Calculated properties

Compound  Symmetry  System  Method  Remark  Result
Ag$_{3}$Au$_{13}$  Amm2  Cu$_{\mathrm{Ag}}$ (next to 2 Ag and 10 Au), on 1 of 6 sublattice sites  optB88-vdW  doubtful: it includes the strain energy of another functional's geometry  substitution energy 0.2 eV
HgCd$_{5}$S$_{3}$Se$_{3}$  Cm  -  TM  doubtful: it includes the strain energy of another functional's geometry  formation energy -0.5 eV per atom
GaRu$_{3}$Ti$_{2}$(110) surface  P4/mmm  8.6 Å thick  DFT (r2SCAN)  -  surface energy 2.5 J/m²
ZnRu$_{5}$Ta$_{4}$(110) surface  P4/mmm  8.9 Å thick  hybrid DFT (HSE06)  doubtful: it includes the strain energy of another functional's geometry  surface energy 2.3 J/m²